an isolated pair of neutral H and Ne atoms, lowest electronic state found, relative to the separate atoms | scalar-relativistic ωB97M-V (remark: not checked against measurements) | interaction potential at an internuclear distance of 2 Å 0.208 eV | interaction potential at an internuclear distance of 2.2 Å 0.120 eV | interaction potential at an internuclear distance of 2.4 Å 0.068 eV
ferroelectric LiTaO3, As replacing Ta | r²SCAN | Q_Bader(As), q = 0 2.88 e | Q_Bader(As), q = -2 1.88 e
a-InGaZnO (In:Ga:Zn = 1:3:2), O atom (bonded to 1 In, 1 Ga and 1 Zn; 3.69 Å from the defect) at an O vacancy (charge +2; the missing O was bonded to 1 In, 1 Ga and 1 Zn; nearest metals In at 2.4 Å, Zn at 2.4 Å, Ga at 3.2 Å, Ga at 3.3 Å and In at 3.4 Å) | HSE06 on r2SCAN geometries (remark: such values missed their lab check; a learned potential made the glass; includes a lasting rearrangement of the glass) | ¹⁷O QCC (C_Q) 5.71 MHz
aluminum- and molybdenum-doped TiO2 anatase (2 Al and 1 Mo in place of titanium in 16 formula units), lowest arrangement found, stress-free, space group P-4m2, the ideal anatase cell's axes a ≤ b, single domain at 0 K and fixed strain | DFT-LDA (remark: the same calculation in r2SCAN+rVV10 missed its lab check) | effective k value along b over ±1 MV/cm 40.6 | field-induced polarization along b at 1 MV/cm 3.51 μC/cm2 | energy storage density at 1 MV/cm along b 1.75 J/cm³